DFT results

CH3* dissociation into CH2* and H* on Al-terminated Al3Ti(110) with 12.1 preadsorbed C atoms per nm², cell cross-section 1.4 nm^2 | harmonic transition-state theory on optB88-vdW//rev-vdW-DF2 (remark: the same calculation in rev-vdW-DF2 missed its lab check on clean surfaces' barriers; the surface itself rearranges; the layer rearranges into a lower form than its reference; the layer has a lower arrangement that the search missed; counts from the reactant's rearranged layer; the search may have missed a lower arrangement of the layer; may include a further rebuilding of the surface) | log10 of the forward rate constant in s⁻¹ (200 °C): 0.7 | log10 of the forward rate constant in s⁻¹ (300 °C): 2.8 | log10 of the forward rate constant in s⁻¹ (400 °C): 4.2
amorphous gallium zinc oxide with an atomic Ga:Zn ratio of 1:5, O atom (bonded to 1 Ga and 3 Zn; 3.28 Å from the defect) at interstitial H (charge -1; as a hydroxyl; nearest metals Zn at 2.4 Å, Zn at 2.5 Å, Zn at 2.6 Å, Zn at 2.6 Å and Zn at 2.8 Å) | DFT (r2SCAN) (remark: such values missed their lab check; a learned potential made the glass; it may ionize in a larger cell; metals trap two of the electrons, and in HSE06 such forms are almost never as stable as charge +1; includes a lasting rearrangement of the glass) | quadrupole coupling C_Q of ¹⁷O: -2.82 MHz | field-gradient asymmetry η: 0.49